Task: estimate the DFT-r2SCAN result for Mg₂GaSbO₆ [R3, no. 146].
Answer: largest ω_LO among the polar modes 753 cm-1

Task: estimate the DFT-r2SCAN result for Sr3Y(BO3)3 [R-3].
Answer: largest ω_LO among the polar modes 1355 cm-1